Calculations on an isolated pair of neutral Na and Ti atoms (lowest electronic state found, relative to the separate atoms) with scalar-relativistic LDA (remark: not checked against measurements) yield an interaction potential at an internuclear distance of 1.5 Å of 6.472 eV, an interaction potential at an internuclear distance of 1.6 Å of 4.185 eV, an interaction potential at an internuclear distance of 1.8 Å of 1.694 eV, an interaction potential at an internuclear distance of 2 Å of 0.446 eV, an interaction potential at an internuclear distance of 2.2 Å of -0.286 eV and an interaction potential at an internuclear distance of 2.4 Å of -0.714 eV.
Calculations on the band of the antisymmetric deformation of CH3 bonded to Si (6 modes per cell) at the reacting site after the step Si-H* + SiMe3(NMe2) → Si-SiMe3* + HNMe2 on H-passivated Si(100)-2×1 surface made up of H–Si–Si–H dimers (1.2 nm² cell) with GGA-PBEsol (remark: not checked against measurements; the product may have lower forms; rough, from few k-points) yield a sum of the two in-plane components of the infrared intensity per cell of 46 km/mol.
Calculations on a substitutional Pt impurity at the Si site (PtSi) in zinc-blende SiC (charge +2, no free-carrier scattering, 1e20 defects/cm³, 300 K, relaxation-time approximation) with HSE06 (partly with r2SCAN force constants) + T-matrix and Boltzmann transport (remark: the same calculation in r2SCAN missed its lab check on dopants that give free carriers; the defect's scattering is probably a little low; from a small supercell, whose images affect the defect strongly) yield a phonon frequency f_50 at 50% of the accumulated κ_ph of 6.3 THz and a phonon mean free path (MFP) at which cumulative κ reaches 50% of the total of 94 nm.
With transition-state theory on rev-vdW-DF2//r2SCAN+rVV10 (no better than guessing on published processes), we obtain for the initial uptake of MoOCl4 with no inhibitor on clean copper (100) versus OH-terminated amorphous SiO2 (4.1 OH/nm²) (precursor at 10 Pa) (remark: this method missed its lab check on sticking probabilities; first steps on ideal surfaces, not a film's selectivity; one patch of a glass that a learned potential made; the slab has a lower form; this approach missed its lab check on selectivity; uptake on Cu(100) may be too high) a log10 uptake rate on Cu(100) minus log10 uptake rate on SiO2 at 250 °C of 2.3, a log10 uptake rate on Cu(100) minus log10 uptake rate on SiO2 at 400 °C of 2.9 and a log10 uptake rate on Cu(100) minus log10 uptake rate on SiO2 at 550 °C of 2.9.
Calculations on a Si atom (bonded to 4 O at 1.60 to 1.63 Å; 2.5 Å into the amorphous SiO2 from the SiO2/HfO2 interface nearest the channel's upper face) in a stack of HfO2/SiO2/Si0.75Ge0.25(001) (channel strained to Si) with PBEsol ΔSCF on HSE06 geometries (remark: atoms' shifts narrowly missed their lab check; one small model of the interface; the alloy is an ordered stand-in; the frozen core made Si's shifts 12% too large in test molecules; includes this model's interface dipole) yield a Si 2p core-level shift with respect to the mean binding energy in the Si0.75Ge0.25 interior of 3.31 eV, an initial-state Si 2p binding-energy shift with respect to the average line position in the Si0.75Ge0.25 interior of 1.22 eV and a final-state term of ΔE_B(Si 2p) relative to the mean line in the Si0.75Ge0.25 interior of 2.09 eV.
Calculations on an interstitial O2 molecule in a-InGaZnO of composition In:Ga:Zn = 1:3:6 with r²SCAN (remark: a learned potential made the glass; not checked against measurements, and a related check on crystals missed) yield a (0/-2) transition level SD over void-adjacent sites of 0.27 eV, a (0/-1) transition level SD over void-adjacent sites of 0.27 eV and a (-1/-2) transition level SD over void-adjacent sites of 0.37 eV.
Calculations on a free-standing (010) film of 12 cation layers cut from monoclinic (P21/c) Hf0.5Zr0.5O2 (Hf and Zr in alternate planes, bare) with r2SCAN+rVV10 (remark: not checked against measurements) yield a surface stress component parallel to the 5.11 Å lattice vector (positive = tensile) of 0.99 N/m, a tension-positive surface stress at right angles to the cell's 5.11 Å side of 4.68 N/m and an absolute shear surface stress along the 5.11 Å lattice vector of 0.38 N/m.
Calculations on a shorted capacitor of polar (Pca21) HfO2 (001) between LaO-ended LaNiO3(001) electrodes (8 cation planes thick, cubic perovskite LaNiO3 strained to fit the film, abrupt single-domain model, polarization counted from cubic fluorite) with r2SCAN+rVV10 (remark: not checked against measurements) yield a minimum principal strain of the electrode matched to the film (tensile positive) of -6.6 % and a first principal strain ε_1 of the electrode lattice-matched to the film (tension positive) of -2.7 %.
Calculations on the adsorbed product of the step O-H* + B2H6 → O-B2H5* + H2 on α-cristobalite SiO2(101) surface with 4.9 single silanol groups per nm² (coverage 0.61 per nm²) with r2SCAN on r2SCAN+rVV10 geometries (remark: the product may have lower forms) yield an adsorbate-induced vacuum level shift relative to the adsorbate-free surface of 0.01 eV.
Calculations on a freestanding (111) thin film (t = 0.62 nm) of NiSi2 (Fm-3m) (6 atomic layers, both faces Si-terminated and cut 0.78 Å above the next Ni layer, with 8 Cl atoms/nm² adsorbed in an ordered layer on the top face, 300 K, current along [1-21]) with RPBE on rescaled r2SCAN geometries (remark: not checked against measurements) yield a ballistic-limit G/W of 5.43 G₀/nm, a Sharvin conductance per unit area of 0.665 ×10¹⁵ S/m², a ballistic conductance per unit area normalised by its bulk value of 1.07 and a relative conductivity σ/σ_bulk (constant-τ approximation, same τ for both) of 0.985.
Calculations on an isolated pair of neutral Ga and Xe atoms (lowest electronic state found, relative to the separate atoms) with scalar-relativistic PBE0 (remark: not checked against measurements) yield an interaction potential at an internuclear distance of 0.3 Å of 9953.8 eV, an interaction potential at an internuclear distance of 0.35 Å of 6724.0 eV, an interaction potential at an internuclear distance of 0.4 Å of 4730.6 eV, an interaction potential at an internuclear distance of 0.45 Å of 3328.5 eV, an interaction potential at an internuclear distance of 0.5 Å of 2395.6 eV and an interaction potential at an internuclear distance of 0.6 Å of 1342.0 eV.
With PBEsol on rescaled r2SCAN geometries, we obtain for a free-standing 1.35 nm thick (110) film of Rh (Fm-3m) (10 atomic layers, 300 K, current along [001]) (remark: not checked against measurements; functionals differ widely on its moments) a ballistic-limit G/W of 24.2 G₀/nm, a Sharvin conductance per unit area of 1.40 ×10¹⁵ S/m², a ballistic conductance per unit area normalised by its bulk value of 0.586 and a relative conductivity σ/σ_bulk (constant-τ approximation, same τ for both) of 0.354.